Calculated properties

At the r²SCAN level, rhombohedral SrAgZnGa (space group #160) shows a resistivity at 300 K of 30 μΩ cm.